Calculated properties

Calculations on orthorhombic Ge<sub>3</sub>MgSr (Cmcm) with r²SCAN yield an ε<sub>2</sub>^inter(3 eV) of 18 and an ε<sub>2</sub>^inter(5 eV) of 6.7. With r²SCAN, we obtain for orthorhombic GeHfNb<sub>2</sub> (Cmcm) an ε<sub>2</sub>^inter(3 eV) of 18 and an ε<sub>2</sub>^inter(5 eV) of 11. With r²SCAN, we obtain for orthorhombic Nb<sub>14</sub>PdTa (Cmmm) an ε<sub>2</sub>^inter(0.5 eV) of 132, an ε<sub>2</sub>^inter(0.75 eV) of 74, an ε<sub>2</sub>^inter(1 eV) of 48, an ε<sub>2</sub>^inter(1.25 eV) of 33, an ε<sub>2</sub>^inter(1.5 eV) of 27 and an ε<sub>2</sub>^inter(2 eV) of 23. Calculations on tetragonal RhSnSr (P4/nmm) with r2SCAN+rVV10 yield an ε<sub>2</sub>^inter(3 eV) of 8.4 and an ε<sub>2</sub>^inter(5 eV) of 3.4. Calculations on L21 Co<sub>2</sub>GeZn with r²SCAN yield an ε<sub>2</sub>^inter(3 eV) of 8.7 and an ε<sub>2</sub>^inter(5 eV) of 12. Calculations on tetragonal Nb<sub>4</sub>Pt<sub>3</sub>Rh (P4/mmm) with r²SCAN yield an ε<sub>2</sub>^inter(3 eV) of 17 and an ε<sub>2</sub>^inter(5 eV) of 13. With r²SCAN, we obtain for hexagonal B<sub>6</sub>MgTa<sub>2</sub> (P6/mmm) an ε<sub>2</sub>^inter(3 eV) of 14 and an ε<sub>2</sub>^inter(5 eV) of 9.3. With r2SCAN+U, we obtain for orthorhombic NbO<sub>4</sub>Ti (Cmmm) an ε<sub>2</sub>^inter(0.5 eV) of 6.2, an ε<sub>2</sub>^inter(0.75 eV) of 4.9, an ε<sub>2</sub>^inter(1 eV) of 3.3, an ε<sub>2</sub>^inter(1.25 eV) of 3.1, an ε<sub>2</sub>^inter(1.5 eV) of 2.9 and an ε<sub>2</sub>^inter(2 eV) of 1.1. With r²SCAN, we obtain for hexagonal BaPd<sub>3</sub>Sn<sub>2</sub> (P6/mmm) an ε<sub>2</sub>^inter(0.5 eV) of 53, an ε<sub>2</sub>^inter(0.75 eV) of 17, an ε<sub>2</sub>^inter(1 eV) of 12, an ε<sub>2</sub>^inter(1.25 eV) of 11, an ε<sub>2</sub>^inter(1.5 eV) of 12 and an ε<sub>2</sub>^inter(2 eV) of 12. With r²SCAN, we obtain for orthorhombic AlLa<sub>2</sub>Sn<sub>2</sub> (Immm) an ε<sub>2</sub>^inter(0.5 eV) of 32, an ε<sub>2</sub>^inter(0.75 eV) of 25, an ε<sub>2</sub>^inter(1 eV) of 24, an ε<sub>2</sub>^inter(1.25 eV) of 22, an ε<sub>2</sub>^inter(1.5 eV) of 23 and an ε<sub>2</sub>^inter(2 eV) of 20. With r²SCAN, we obtain for Mg6RhSb2 (P-62m) an ε<sub>2</sub>^inter(3 eV) of 11 and an ε<sub>2</sub>^inter(5 eV) of 7.4. With r²SCAN, we obtain for hexagonal BaCu<sub>2</sub>Ni<sub>3</sub> (P6/mmm) an ε<sub>2</sub>^inter(3 eV) of 13 and an ε<sub>2</sub>^inter(5 eV) of 5.4. With r²SCAN, we obtain for orthorhombic AuCaGaMg (Cmc2<sub>1</sub>) an ε<sub>2</sub>^inter(3 eV) of 12 and an ε<sub>2</sub>^inter(5 eV) of 3.3. Calculations on orthorhombic CuLa<sub>2</sub>Si (Amm2) with r²SCAN yield an ε<sub>2</sub>^inter(3 eV) of 10 and an ε<sub>2</sub>^inter(5 eV) of 6.7. Calculations on rhombohedral AlZn (R-3m) with r²SCAN yield an ε<sub>2</sub>^inter(3 eV) of 8.1 and an ε<sub>2</sub>^inter(5 eV) of 1.5. With r²SCAN, we obtain for cubic GeMnV<sub>6</sub> (Pm-3) an ε<sub>2</sub>^inter(3 eV) of 20 and an ε<sub>2</sub>^inter(5 eV) of 11. Calculations on orthorhombic CuSe<sub>4</sub>Sn<sub>2</sub>Sr (Cmcm) with r2SCAN+rVV10 yield an ε<sub>2</sub>^inter(3 eV) of 19 and an ε<sub>2</sub>^inter(5 eV) of 9.6. With r²SCAN, we obtain for tetragonal Nb<sub>4</sub>NiP (P4/mcc) an ε<sub>2</sub>^inter(3 eV) of 17 and an ε<sub>2</sub>^inter(5 eV) of 11. With r²SCAN, we obtain for orthorhombic AgSc<sub>3</sub> (Imma) an ε<sub>2</sub>^inter(3 eV) of 11 and an ε<sub>2</sub>^inter(5 eV) of 3.8. Calculations on hexagonal PdSi<sub>2</sub>Y<sub>3</sub>Zn<sub>3</sub> (P-62m) with r²SCAN yield an ε<sub>2</sub>^inter(0.5 eV) of 22, an ε<sub>2</sub>^inter(0.75 eV) of 32, an ε<sub>2</sub>^inter(1 eV) of 26, an ε<sub>2</sub>^inter(1.25 eV) of 21, an ε<sub>2</sub>^inter(1.5 eV) of 17 and an ε<sub>2</sub>^inter(2 eV) of 18. Calculations on trigonal CNSc<sub>3</sub>Sn (P-3m1) with r²SCAN yield an ε<sub>2</sub>^inter(0.5 eV) of 27, an ε<sub>2</sub>^inter(0.75 eV) of 15, an ε<sub>2</sub>^inter(1 eV) of 24, an ε<sub>2</sub>^inter(1.25 eV) of 24, an ε<sub>2</sub>^inter(1.5 eV) of 16 and an ε<sub>2</sub>^inter(2 eV) of 14. Calculations on NbRh4Ga5 (P4/mmm) with r²SCAN yield an ε<sub>2</sub>^inter(0.5 eV) of 58, an ε<sub>2</sub>^inter(0.75 eV) of 33, an ε<sub>2</sub>^inter(1 eV) of 38, an ε<sub>2</sub>^inter(1.25 eV) of 32, an ε<sub>2</sub>^inter(1.5 eV) of 23 and an ε<sub>2</sub>^inter(2 eV) of 17. With r²SCAN, we obtain for Ca2CuAu3Ge4 (P-4m2) an ε<sub>2</sub>^inter(0.5 eV) of 83, an ε<sub>2</sub>^inter(0.75 eV) of 34, an ε<sub>2</sub>^inter(1 eV) of 31, an ε<sub>2</sub>^inter(1.25 eV) of 20, an ε<sub>2</sub>^inter(1.5 eV) of 11 and an ε<sub>2</sub>^inter(2 eV) of 8.7. Calculations on SrPtAl (Pbcm) with r²SCAN yield an ε<sub>2</sub>^inter(3 eV) of 10 and an ε<sub>2</sub>^inter(5 eV) of 4.9. Calculations on orthorhombic FeMn<sub>3</sub> (Cmmm) with r²SCAN yield an ε<sub>2</sub>^inter(3 eV) of 14 and an ε<sub>2</sub>^inter(5 eV) of 7.8. With r²SCAN, we obtain for tetragonal CuNb<sub>2</sub>Pd (P4/mmm) an ε<sub>2</sub>^inter(0.5 eV) of 89, an ε<sub>2</sub>^inter(0.75 eV) of 46, an ε<sub>2</sub>^inter(1 eV) of 33, an ε<sub>2</sub>^inter(1.25 eV) of 34, an ε<sub>2</sub>^inter(1.5 eV) of 33 and an ε<sub>2</sub>^inter(2 eV) of 17. Calculations on monoclinic CuPd<sub>6</sub>Sb (C2/m) with r²SCAN yield an ε<sub>2</sub>^inter(3 eV) of 10 and an ε<sub>2</sub>^inter(5 eV) of 5.8. With r²SCAN, we obtain for tetragonal Ge<sub>3</sub>Pt<sub>4</sub>SiY<sub>2</sub> (P-4m2) an ε<sub>2</sub>^inter(0.5 eV) of 46, an ε<sub>2</sub>^inter(0.75 eV) of 29, an ε<sub>2</sub>^inter(1 eV) of 25, an ε<sub>2</sub>^inter(1.25 eV) of 22, an ε<sub>2</sub>^inter(1.5 eV) of 15 and an ε<sub>2</sub>^inter(2 eV) of 12. Calculations on CrB-type RhTh with r²SCAN yield an ε<sub>2</sub>^inter(0.5 eV) of 32, an ε<sub>2</sub>^inter(0.75 eV) of 19, an ε<sub>2</sub>^inter(1 eV) of 21, an ε<sub>2</sub>^inter(1.25 eV) of 24, an ε<sub>2</sub>^inter(1.5 eV) of 23 and an ε<sub>2</sub>^inter(2 eV) of 24. Calculations on cubic CuInPdZr (F-43m) with r²SCAN yield an ε<sub>2</sub>^inter(0.5 eV) of 12, an ε<sub>2</sub>^inter(0.75 eV) of 27, an ε<sub>2</sub>^inter(1 eV) of 32, an ε<sub>2</sub>^inter(1.25 eV) of 28, an ε<sub>2</sub>^inter(1.5 eV) of 23 and an ε<sub>2</sub>^inter(2 eV) of 13. With r²SCAN, we obtain for tetragonal Ga<sub>4</sub>NiSc<sub>5</sub> (P4/mmm) an ε<sub>2</sub>^inter(0.5 eV) of 29, an ε<sub>2</sub>^inter(0.75 eV) of 36, an ε<sub>2</sub>^inter(1 eV) of 33, an ε<sub>2</sub>^inter(1.25 eV) of 35, an ε<sub>2</sub>^inter(1.5 eV) of 29 and an ε<sub>2</sub>^inter(2 eV) of 22. With r²SCAN, we obtain for HfAgAu2 (Pmmn) an ε<sub>2</sub>^inter(0.5 eV) of 72, an ε<sub>2</sub>^inter(0.75 eV) of 36, an ε<sub>2</sub>^inter(1 eV) of 29, an ε<sub>2</sub>^inter(1.25 eV) of 25, an ε<sub>2</sub>^inter(1.5 eV) of 17 and an ε<sub>2</sub>^inter(2 eV) of 15.